DFT results

Crystal; Space group; experiment; Method; Formation energy [eV atom⁻¹]
RbKFe4O8; R3; -; DFT-r2SCAN; -1.59
NaTe; P42/mcm; NaTe (phase not stated): formation enthalpy = -173.3 kJ/mol; DFT-r2SCAN; -0.73
YFe2O4; R-3m; -; r2SCAN+rVV10; -2.40
LiBiCl4; I4_1/a; -; DFT-r2SCAN; -1.44
Be3(BO3)F3; Cmc2_1; -; DFT-r2SCAN; -3.13
Y3SbSe3; Pm-3m; -; DFT-r2SCAN; -1.79
MgHf4OsRh4; R-3m; -; DFT-PBE; -0.81
Zr2P; Pnma; -; DFT-r2SCAN; -1.18